compound & system & theory & remark & ²⁷Al Fermi contact coupling A_iso [MHz] & axial part b of the aluminum-27 hyperfine interaction (A∥ = A_iso + 2b) [MHz] \\
\hline
wurtzite AlN & B_Al–B_Al pair, charge -1, spin 1/2, about C1 symmetry, nucleus: Al with 4 N at 1.90 to 1.96 Å, 3.06 Å from the atom with the most spin & DD-PBE0 on HSE06 geometries & this charge is never the stable one; the isotropic part lacks core polarization & 30.2 & 1.75 \\